polar orthorhombic (Pca21) ZrO2 with Ge on 6.25% of the cation sites, (111) film at +2% biaxial strain, one quasi-random Zr30Ge2O64 cell, uniform polarization reversal with oxygen crossing the cation planes, through Pbcm by DFT-LDA (remark: not checked against measurements; the polar phase is strongly distorted) -> ΔE$_{sw}$ (switching barrier) 178.3 meV per formula unit, energy of the switched state relative to the initial state, with the dopant sites unchanged 10.5 meV per formula unit, c-axis spontaneous polarization, half the polarization change on switching 80.5 μC/cm2
ZrO$_{2}$ (polar orthorhombic Pca2₁) doped with Mg on 3.12% of the cation sublattice and charge-balanced by vacancies on 1.56% of O sites, (111) film at +3% biaxial strain, one quasi-random Zr31MgO63 cell, uniform polarization reversal with oxygen crossing the cation planes, through Pbcm by r²SCAN+rVV10 (remark: not checked against measurements; the polar phase is strongly distorted) -> ΔE$_{sw}$ (switching barrier) 150.0 meV per formula unit, energy of the switched state relative to the initial state, with the dopant sites unchanged -2.9 meV per formula unit, c-axis spontaneous polarization, half the polarization change on switching 75.1 μC/cm2, out-of-plane spontaneous polarization 42.1 μC/cm2